Computed values

Si(110):H (1 H per top Si), etch step (*Si)(*SiH)2Si• + CF4(g) → (*Si)(*SiH)2SiF + CF3(g) (the dangling bond taking F from CF4), simulation cell of 1.25 nm² by r2SCAN+rVV10 (remark: this method missed its lab check on barriers; semilocal DFT tends to lower or remove radicals' barriers) → activation barrier relative to the adsorbed reactants 1.26 eV, ΔE_TS vs. isolated reactants 1.12 eV, ΔE‡_rev (adsorbed products → TS) 1.60 eV, overall activation energy (maximum energy rise from any state to any later state, desorption included) 1.26 eV
cubic Al3GaP4 (space group P-43m), Au_{i}, alloy with ordered site occupancies by r²SCAN (remark: the spin is unsure; a lower state may be missing) → unpaired electron number in the q = +1 state 0.0, unpaired electron number in the q = 0 state 1, unpaired electron number in the q = -1 state 0.0, Au local moment for q = 0 (PAW sphere) 0.01 Bohr magnetons
gas-phase protolysis Pt(MeCp)(CH3)3 + (CH3)3CNH2 → Pt((CH3)3CNH)(MeCp)(CH3)2 + CH4 by transition-state theory with Eckart tunneling on r2SCAN-D4//ωB97X-D3(BJ) (remark: the same calculation in ωB97M-V missed its lab check on rates) → log10 of the bimolecular rate constant in cm³/(molecule·s) at 100 °C (high-pressure limit) -38.3, log10 of the bimolecular rate constant in cm³/(molecule·s) at 200 °C (high-pressure limit) -33.7, log10 of the bimolecular rate constant in cm³/(molecule·s) at 300 °C (high-pressure limit) -30.7, log10 of the bimolecular rate constant in cm³/(molecule·s) at 400 °C (high-pressure limit) -28.4
monoclinic IGZO (space group P2/m), N_{O}–V_{In} center, Ga and Zn ordered in rows, charge -1, spin 1/2, on the In site with 6 O at a mean 2.19 Å and the O site with 1 Ga and 3 In at a mean 2.15 Å, about C1 symmetry, nucleus: Zn with 4 O at 1.93 to 2.10 Å, 2.92 Å from the atom with the most spin by PBEsol on HSE06 geometries (remark: this charge is never the stable one) → ⁶⁷Zn electric quadrupole coupling e²qQ/h 19.9 MHz, N↑ − N↓ in the atom's Voronoi cell 0.003 electrons
tetragonal (P42/nmc) HfO2 co-doped with 12.5 at.% La and 6.25 at.% Mo (cation basis), cell and ions relaxed to zero stress, single Hf26La4Mo2O64 SQS cell by PBEsol (remark: the same calculation in r2SCAN+rVV10 missed its lab check; the tetragonal cell is distorted, and is tetragonal only on average) → one third of the trace of the static dielectric tensor at fixed strain 34.4, lowest principal static dielectric constant at constant strain 25.1, intermediate principal static dielectric constant at constant strain 34.0, largest principal static ε_r at constant strain 44.1
α-tin monoxide (space group P4/nmm), V_{O}, net magnetization 1 μB (q = +1), 0 μB (q = 0) by DD-r2SCAN (remark: one charge is never the lowest (negative U); such barriers missed their lab check, and real ones can be far lower) → Marcus barrier for conduction-band electron capture by the +1 charge state 0.03 eV, hole capture barrier E_b (classical, CCD, initial charge state q = 0) 0.01 eV, Marcus barrier height for hole trapping at the defect with charge 0 0.01 eV
zinc-blende GaAs (space group F-43m), Ag on Ga's site, net spin 1 μB at charge -1 and 0 μB at charge -2 by r²SCAN (remark: such values missed their lab check) → emission FWHM at 0 K for electron capture in charge state -1 0.09 eV, emission bandwidth at 0 K for hole capture by a center of charge -2 0.07 eV
clean (111)-oriented Cu2O surface, surface Cu atom (bonded to 2 O; 0.9 Å below the adsorbate-free surface's top heavy atom; one of 2 alike) beside reacted trisilylamine (split into H8NSi3 (on Cu and O) and H (on Cu)), coverage = 0.81/nm2 by r2SCAN ΔSCF on r2SCAN+rVV10 geometries (remark: its lab check passed, but had no case like this; another termination may be more stable; the surface is metastable, as it has a lower form; its calibration, in a metal, may not carry over; other products may be lower; less sure for a transition metal in a compound) → Cu 2p3/2 core ionization energy (relative to the vacuum level of the surface with no adsorbate, calibrated using one experimental peak) 937.62 eV
gas-phase reaction Ru(tmm)(CO)2 + C6H5OH → RuH(OC6H5)(tmm)(CO)2, second reactant: a molecular model of a phenolic hydroxyl; surface modeled: an oxidised carbon mask, or a resist; tmm: trimethylenemethane by ωB97M-V//ωB97X-D3(BJ) → Eckart-barrier tunneling enhancement factor at the highest saddle point of the singlet route at 100 °C 1, Eckart-barrier tunneling enhancement factor at the highest saddle point of the singlet route at 200 °C 1, Eckart-barrier tunneling enhancement factor at the highest saddle point of the singlet route at 300 °C 1, Eckart-barrier tunneling enhancement factor at the highest saddle point of the singlet route at 400 °C 1
single germanium atom on the (100) face of molybdenum by transition-state theory on PBEsol (remark: the same calculation in r2SCAN+rVV10 missed its lab check on barriers) → jump rate per path along the easiest diffusion direction at 25 °C 1.2e-17 s⁻¹, jump rate per path along the easiest diffusion direction at 100 °C 1.1e-11 s⁻¹, jump rate per path along the easiest diffusion direction at 250 °C 6.7e-05 s⁻¹, jump rate per path along the easiest diffusion direction at 400 °C 0.39 s⁻¹
cubic trinickel silicide (space group Pm-3m), vacancy-mediated migration of silver, Ni-substitutional, in a pair with V_Ni, rich limits at Δμ_i = 0 or zero vacancy formation energy, whichever is reached first, without other compounds by r²SCAN (remark: this method missed its lab check; an upper bound; diffusion in real samples may be far faster) → Ni-rich activation energy for diffusion via equilibrium vacancies 2.49 eV, Si-rich activation energy for diffusion via equilibrium vacancies 1.91 eV
B on Si's site with added H near the interface of HfO2/SiO2 on Si0.75Ge0.25(001) strained to Si, 0.0 Å into the Si0.75Ge0.25 from interface 1, the upper (001) face of Si0.75Ge0.25 against SiO2 by HSE06 (remark: one site in one model; one charge is only metastable; this method missed its lab check) → 0/-2 trap level above the Si0.75Ge0.25 valence band edge 1.66 eV
cubic aluminum (space group Fm-3m), Re randomly substituted for Al, c = 12.0/100 per lattice site by r2SCAN on PBEsol geometries → electronic density of states at the Fermi energy, N(E_F) 0.38 states/(eV atom)
hexagonal boron nitride, N_{B}, at the measured lattice, charge -1, spin 1/2, about Cs symmetry, nucleus: B with 3 N at 1.44 to 1.46 Å, 4.45 Å from the atom with the most spin, mean of 2 alike by DD-PBE0 on HSE06 geometries (remark: a lower, rearranged state exists) → isotropic ¹¹B hyperfine coupling constant 1.62 MHz, b(¹¹B) (A∥ = a + 2b) 0.38 MHz, ¹¹B nuclear quadrupole coupling eQV_zz/h 3.67 MHz, N↑ − N↓ in the atom's Voronoi cell 0.001 electrons
reaction Rh(cod)(Cp)* → Rh(cyclo[CH2CH2CHCHCH2CHCHCH])(Cp)* + H* on Rh(211) precovered with 7.9 NH per nm², 1.78 nm² cell, cod: 1,5-cyclooctadiene by harmonic transition-state theory on rev-vdW-DF2 (remark: this method missed its lab check on clean surfaces' barriers; may be too fast, as any rise to the separated fragments isn't counted) → log10 of the rate constant of the forward reaction in s⁻¹ at 200 °C 0.7, log10 of the rate constant of the forward reaction in s⁻¹ at 300 °C 2.8, log10 of the rate constant of the forward reaction in s⁻¹ at 400 °C 4.3
WZ AlN(0001) between (0001)-oriented ruthenium plates with no voltage across them, 8 cation planes thick, hcp Ru strained to fit the film, abrupt single-domain model, with 1 N added for each outermost cation at its top interface, at the top electrode by PBEsol on r2SCAN+rVV10 geometries (remark: the same calculation in r2SCAN+rVV10 missed its lab check; includes any change in the interface's bonding) → n-type SBH difference between polarization states (away from minus toward the electrode) 0.05 eV